We ran DFT-PBEsol on Hf5ZrO6 (P-6) (+4.5% shear strain between [1-100] and [0001]) and found that its lowest optical phonon frequency at Γ (imaginary shown as negative) is 128.4 1/cm.
We ran DFT-PBEsol on Sc4AsSe3 (Cmmm) and found that its lowest optical phonon frequency at Γ (imaginary shown as negative) is 83.25 1/cm.
When F4 Ge1 (I-43m, no. 217) (at 2 GPa) is calculated with HSE06+D3, the lowest optical phonon frequency at Γ (imaginary shown as negative) is 166.5 1/cm.
When Au1 Ca2 Co3 (R-3m, no. 166) (-2% biaxial strain in the (10-10) plane) is calculated with CHGNet 0.3.0 (machine-learned potential), the lowest optical phonon frequency at Γ (imaginary shown as negative) is -99.37 1/cm.